Calculated properties

At the TASK level, K4OBrI in I4mm (remark: doubtful) shows a mh* (harmonic average over directions) of 2.094 m_0.

At the r²SCAN level, monoclinic RbCdIrBr4Cl2 in #5 (+1.2% (100) biaxial strain) shows an energy difference ΔE with respect to the unstrained lattice of 0.656 meV atom⁻¹ and a half-trace of the in-plane stress tensor (compression negative) of 0.263 GPa.

According to PBEsol+U, rhombohedral V6WO12 in #148 has a largest on-site spin moment of 1.912 μ_B.

At the TPSSh level, trigonal Pb2SnSTe2 in #156 (+1.6% (0001) biaxial strain) shows a V/N of 31.4 Å³ per atom.